N12 gives the (101) facet of FeRh3Al2 (P4/mmm) (d_slab = 8.4 Å) (remark: doubtful: it includes the strain energy of another functional's geometry) a surface energy γ of 2.64 J/m2. MS2 gives the Nb_{Ti} defect (site 4 of 8) in Ti8Al2C3N3 (P3m1) (12.5% Nb doping) a density of states within about 0.4 eV of the Fermi energy of 0.357 states/eV per atom. HISS predicts that the (110) facet of Sc2Cu2Sn (Cmmm) (d_slab = 11.8 Å) has a work function Φ of 3.33 eV. PBEsol gives the neutral B_{i} defect in ZrCoCu2 (I4/mmm) (36-atom supercell) a density of states within about 0.4 eV of the Fermi energy of 0.435 states/eV per atom. HSE06 gives the neutral V_{Mo} defect (8-fold site) in Mo5Cr4 (I4/mmm) (Cr-rich case, periodic cell with 27 atoms) (remark: doubtful: it includes the strain energy of another functional's geometry) a defect formation enthalpy ΔH_f of 4.32 eV. r2SCAN gives the Zn_{Ni} defect in Cu3Au-type PtNi3 (1/24 substitution) a density of states within about 0.4 eV of the Fermi energy of 1.093 states/eV per atom, a spin polarization near the Fermi level of -70.51 %, a total magnetic moment per cell of 21.44 μ_B and a maximum spin magnetic moment on a single atom of 0.931 μ_B. HSE06 predicts that the (100) facet of SrCuCrAs2 (I-4m2) (d_slab = 8.0 Å) has a net magnetization of 0.60 Bohr magnetons per atom. HSE06 predicts that Mg3CdZn2Te6 (Cm) has a calculated energy gap of 2.02 eV. PBEsol predicts that the Ga_{Sn} defect in TiRhCoSn (F-43m) (1/8 substitution) (remark: not the ground state) has a ΔE_sub of -0.53 eV. r2SCAN predicts that the Zn_{Co} defect in cobalt distannide (I4/mcm) (1/8 substitution) has a density of states within about 0.4 eV of the Fermi energy of 0.490 states/eV per atom. r²SCAN+D3(BJ)-ATM gives BaSr2RhO5 (Immm) a density of states within about 0.2 eV of the Fermi energy of 0.272 states/eV per atom, a spin polarization near the Fermi level of -76.26 % and a maximum spin magnetic moment on a single atom of 0.561 μ_B. PET-MAD-S 1.6 (machine-learned potential) gives the N_{C} defect in YScCS (P6_3mc) (1/8 substitution) a ΔE_sub of -2.79 eV. WC predicts that the (110) facet of RuCo4Ni (Amm2) (d_slab = 6.4 Å) has a net magnetization of 1.41 Bohr magnetons per atom. LDA gives the neutral Si_{Al} defect in Sc3MnAl3Si2 (P31m) (27-atom supercell) (remark: not the ground state) a density of states within about 0.4 eV of the Fermi energy of 0.577 states/eV per atom, a spin polarization near the Fermi level of -38.86 %, a total magnetic moment per cell of 2.774 μ_B and a maximum spin magnetic moment on a single atom of 1.333 μ_B. PET-OMat-S (machine-learned potential) gives Mn2TiSe4 (Cm) a Hill-averaged shear modulus G_H of 28.13 GPa, an E_Hill of 67.10 GPa, a ν (Hill average) of 0.193, a longitudinal sound velocity v_l (polycrystalline) of 3.629 km/s, a speed of sound (shear waves, polycrystal) of 2.239 km/s and a Debye temperature Θ_D from the average sound velocity of 270.8 K. r²SCAN+D3(BJ) gives a 2D slab of MoReS4 (Pc) (1L) a work function Φ of 4.52 eV. GAM predicts that MnFeCoPd (P4mm) (remark: doubtful: it includes the strain energy of another functional's geometry) has an E_f of 0.07 eV/atom. PBEsol gives the (110) facet of NbW2Mo4 (Fmmm) (d_slab = 5.1 Å) a work function Φ of 4.19 eV. PBEsol predicts that the (110) facet of MnCo5 (P4/mmm) (d_slab = 6.9 Å) has an average distance from each atom to its closest neighbor of 2.408 Å, a geometric slab thickness excluding atomic radii of 5.931 Å and a shortest interatomic distance d_min of 2.381 Å. SOGGA gives Rh7Co2 (P-31m) (remark: not the ground state) a density of states within about 0.4 eV of the Fermi energy of 1.501 states/eV per atom, a spin polarization near the Fermi level of -0.27 % and a maximum spin magnetic moment on a single atom of 1.718 μ_B. PBEsol gives the neutral V_{Ca} defect in CaMoSiO5 (C2/c) (32-atom supercell) (remark: doubtful) a total magnetic moment per cell of 6 μ_B. r2SCAN predicts that the (100) surface of Al5PSb4 (I-4) (14.2 Å film) has a calculated minimum direct band gap of 0.501 eV. PBEsol predicts that the Sn_{P} defect in K2BaMgP2O8 (P-3m1) (1/6 substitution) has a ΔE_sub of 7.41 eV. r2SCAN predicts that the (110) facet of AgZn4 (I4/m) (d_slab = 13.0 Å) has a density of states within about 0.2 eV of the Fermi energy of 0.307 states/eV per atom. r2SCAN gives a neutral Ni-on-Zn antisite in RhNiZn2 (P4/mmm) (32-atom cell) a density of states within about 0.4 eV of the Fermi energy of 0.449 states/eV per atom, a spin polarization near the Fermi level of -24.00 %, a total magnetic moment per cell of 2.27 μ_B and a maximum spin magnetic moment on a single atom of 0.971 μ_B. PBEsol predicts that the Sb_{Bi} defect in Sc4GeCBi (P2_1/m) (1/4 substitution) has a density of states within about 0.4 eV of the Fermi energy of 0.600 states/eV per atom. vdW-DF-cx gives the (10-10) surface of Al3PAs2 (P63mc) (10.3 Å film) an electron affinity (EA) of 3.96 eV. HSE06 predicts that the neutral Pd_{Hf} defect in HfPdNiAl (P6_3mc) (32-atom supercell, elemental reference states) (remark: doubtful: it includes the strain energy of another functional's geometry) has a defect formation enthalpy ΔH_f of 1.90 eV. r2SCAN gives the Si_{Cu} defect in orthorhombic copper germanium selenide (Imm2) (1/10 substitution) a unit-cell edge length a of 4.213 Å, a cell length b of 11.68 Å, a cell length c of 5.360 Å, an avg. dopant–NN distance (4 neighbors) of 2.342 Å and a relative change in mean atomic volume of 1.883 %. PBEsol predicts that Hf4C2SbTe (P-6m2) has a density of states within about 0.4 eV of the Fermi energy of 0.329 states/eV per atom. r2SCAN gives the Pd_{Pt} defect in platinum monoboride (R-3m) (1/14 substitution) a ΔE_sub of 0.27 eV. r2SCAN predicts that the Sc_{V} defect in CaV2O5 (Pmmn) (1/8 substitution) has a unit-cell edge length a of 3.584 Å, a cell length b of 11.40 Å, a cell length c of 4.943 Å, a mean dopant–nearest-neighbour distance of 1.853 Å and a relative change in mean atomic volume of 1.455 %.